{"formula": "cyclo[C(CH2)CHCHCHCH]_ads → cyclo[C(CH)CHCHCHCH]_ads + H_ads at the iridium (111) surface", "xc": "r2SCAN+rVV10//rev-vdW-DF2", "remark": "the same calculation in rev-vdW-DF2 missed its lab check", "forward activation barrier from the adsorbed reactant [eV]": 1.11, "transition-state energy referenced to the vapor-phase reactant [eV]": -3.19}
{"formula": "amorphous SiO2 surface bearing 4.1 OH groups per nm²", "case": "reaction O-H* + SiMe3(OMe) → O-SiMe3* + MeOH (SiMe3(OMe) = methoxytrimethylsilane), 1.45 nm² periodic slab model", "xc": "r2SCAN+rVV10", "remark": "this method missed its lab check on barriers; one patch of a glass that a learned potential made; the slab has a lower form", "E_a from the adsorbed state [eV]": 1.44, "ΔE‡ relative to the separated reactants [eV]": 0.40}
{"formula": "oxidation of the Si–Si bond in the silicon cluster model Si(OH)3-SiH3 by HO2⁻ in aqueous solution", "case": "explicit solvation by 2 extra waters, 1 molar etchant, oxidation in more than one elementary step", "xc": "PBE0-D3(BJ)/SMD//B3LYP-D4", "remark": "this method missed its lab check; the change with temperature is unreliable", "log10 of the Eyring rate constant per bond (s⁻¹) at 80 °C and 1 M etchant": 8.3}
{"formula": "CH3C(O)CHCO/Cu(111)", "xc": "r2SCAN+rVV10//rev-vdW-DF2", "remark": "the same calculation in rev-vdW-DF2 missed its lab check on binding energies", "harmonic Gibbs free energy of adsorption at 10 Pa and 200 °C [eV]": 0.00, "harmonic Gibbs free energy of adsorption at 10 Pa and 300 °C [eV]": 0.29, "harmonic Gibbs free energy of adsorption at 10 Pa and 400 °C [eV]": 0.57}